At the r2SCAN level, intermetallic Sr₆Pt₂Au(112̄0) (space group P3̄1m) (film thickness 3.7 Å) shows a mean nearest-neighbor separation of 2.902 Å, a film thickness measured between the outermost atomic centers of 1.994 Å and a minimum atomic pair distance r_min of 2.877 Å.